DFT results

When the reaction [S]* + Mo(NMe2)4 → NMe2* + [S]Mo(NMe2)3* (Mo(NMe2)4 = tetrakis(dimethylamido)molybdenum) at a full inhibitor layer of butanethiol (bound by BuSH → C4H9* + S* + ½ H2; 2.7 per nm²) on clean W(110) (1.48 nm² slab cell, gas phase at 10 Pa) is calculated with transition-state theory on optB88-vdW//r2SCAN+rVV10 (remark: not checked against measurements; from a constrained structure, not a true saddle; the top may be a constrained point on the way into the layer; with estimated vibrations), the Arrhenius activation energy of the surface reaction starting from the adsorbed state at 250 °C is 0.81 eV, the log10 of the first-order rate constant for reaction of the adsorbed species, in s⁻¹, at 250 °C is 4.3, the log10 of the reverse rate constant in s⁻¹ at 250 °C is 7.8 and the log10 of the site-normalized forward reaction rate in s⁻¹ at 250 °C, treating the reaction as irreversible is 0.1.